Calculated properties

[a hydrogen-like model (on r2SCAN+rVV10's band mass)] In₃GaSb₄ in I4̄2m, tetragonal, P interstitial (remark: a hydrogen-like estimate): E_C − E_D (HSE06) = 0.00 eV, HSE06 depth of the defect's deepest level from the nearer band edge = 0.00 eV